cubic AgSF6 [Fm-3m] by PET-MAD-S 1.6 (machine-learned potential) => lowest optical-branch frequency at the BZ center (negative for an imaginary mode) -27.91 cm⁻¹
BaSr3Zn2 [P4mm], -1% uniaxial strain along [001] by HSE => lowest optical-branch frequency at the BZ center (negative for an imaginary mode) 31.49 cm⁻¹
monoclinic Ta2Se3 (tantalum selenide) [P21/m], +2.4% biaxial strain in the (100) plane by MACE-MPA-0 (machine-learned potential) => lowest optical-branch frequency at the BZ center (negative for an imaginary mode) 58.83 cm⁻¹
monoclinic Au2HgSiS2Se2 [C2], on the lattice of Ag2HgSiS2Se2 by GGA-PBEsol => lowest optical-branch frequency at the BZ center (negative for an imaginary mode) 25.73 cm⁻¹
tetragonal platinum monosulfide (PtS) [P42/m], +1.5% biaxial strain in the (001) plane by r²SCAN => lowest optical-branch frequency at the BZ center (negative for an imaginary mode) 77.70 cm⁻¹
Pt3Pd [I4/mmm], +3% biaxial strain in the (001) plane by PET-OMAD-S (machine-learned potential) => lowest optical-branch frequency at the BZ center (negative for an imaginary mode) 116.8 cm⁻¹
ScMnNiPt [F-43m] by HSE => lowest optical-branch frequency at the BZ center (negative for an imaginary mode) 124.9 cm⁻¹
hexagonal Zr2Se (zirconium selenide) [P63/mmc], +1% biaxial strain in the (11-20) plane by r²SCAN => lowest optical-branch frequency at the BZ center (negative for an imaginary mode) 81.02 cm⁻¹
monoclinic Mg2BN2Br [C2/c] by MACE-MPA-0 (machine-learned potential) => lowest optical-branch frequency at the BZ center (negative for an imaginary mode) 67.62 cm⁻¹
rhombohedral InGeTe2 [R-3m] by HSE => lowest optical-branch frequency at the BZ center (negative for an imaginary mode) 38.50 cm⁻¹
hexagonal In2GaAlO6 (indium gallium aluminum oxide) [P-6m2] by r²SCAN => lowest optical-branch frequency at the BZ center (negative for an imaginary mode) 91.31 cm⁻¹, Tr(κ_L)/3 at 300 K 23.14 W/mK, κ_lat ⊥ c at 300 K 24.69 W/mK, directionally averaged lattice thermal conductivity at 300 K without isotope scattering 23.23 W/mK
ZrAuCuSn [F-43m] by MACE-MPA-0 (machine-learned potential) => lowest optical-branch frequency at the BZ center (negative for an imaginary mode) 86.06 cm⁻¹
monoclinic Ac2Lu2Te5S [Cm], -2.4% biaxial strain in the (010) plane by GGA-PBEsol => lowest optical-branch frequency at the BZ center (negative for an imaginary mode) 37.85 cm⁻¹
trigonal Zn4SSeTe2 [P3m1] by r²SCAN => lowest optical-branch frequency at the BZ center (negative for an imaginary mode) 36.90 cm⁻¹, Tr(κ_L)/3 at 300 K 7.816 W/mK, κ_lat ⊥ c at 300 K 8.409 W/mK, c-axis κ_lat at 300 K 6.630 W/mK, directionally averaged lattice thermal conductivity at 300 K without isotope scattering 8.042 W/mK
tetragonal PtAl5 intermetallic [I4/mcm] by PET-MAD-S 1.6 (machine-learned potential) => lowest optical-branch frequency at the BZ center (negative for an imaginary mode) 117.4 cm⁻¹
rhombohedral MgCd2Zn2O5 (magnesium cadmium zinc oxide) [R3m], -2% biaxial strain in the (10-10) plane by HSE => lowest optical-branch frequency at the BZ center (negative for an imaginary mode) 32.00 cm⁻¹
monoclinic KAgO2 (potassium silver oxide) [C2/c] by r2SCAN+D4 => lowest optical-branch frequency at the BZ center (negative for an imaginary mode) 100.3 cm⁻¹, average electronic part of the relative permittivity 3.808, long-wavelength index of refraction (isotropic average) 1.952
tetragonal Au2PdIn intermetallic [I4/mmm] by GGA-PBEsol => lowest optical-branch frequency at the BZ center (negative for an imaginary mode) 59.94 cm⁻¹, phonon resistivity ρ_ph perpendicular to c at T = 300 K 8.277 μΩ·cm, c-axis electron-phonon resistivity at 300 K 9.621 μΩ·cm, electron-phonon coupling strength λ 0.406, mean free path of electrons at 300 K 11.16 nm
trigonal V2TiSiC4 [P3m1], +0.75% uniaxial strain along [0001] by HSE => lowest optical-branch frequency at the BZ center (negative for an imaginary mode) 107.1 cm⁻¹
orthorhombic YO2 (yttrium oxide) [Immm] by r²SCAN => lowest optical-branch frequency at the BZ center (negative for an imaginary mode) 101.4 cm⁻¹, Tr(κ_L)/3 at 300 K 8.751 W/mK, directionally averaged lattice thermal conductivity at 300 K without isotope scattering 8.762 W/mK
tetragonal Ru2Al3 intermetallic [I4/mmm], -1.5% biaxial strain in the (110) plane by GGA-PBEsol => lowest optical-branch frequency at the BZ center (negative for an imaginary mode) 142.7 cm⁻¹
hexagonal PdNiP (palladium nickel phosphide) [P-62m] by GGA-PBEsol => lowest optical-branch frequency at the BZ center (negative for an imaginary mode) 93.60 cm⁻¹
Cu2O [Pn-3m], +3% biaxial strain in the (110) plane by r²SCAN => lowest optical-branch frequency at the BZ center (negative for an imaginary mode) 66.69 cm⁻¹
tetragonal Ag2CdZrTe4 (silver cadmium zirconium telluride) [I-42m] by r²SCAN => lowest optical-branch frequency at the BZ center (negative for an imaginary mode) 29.17 cm⁻¹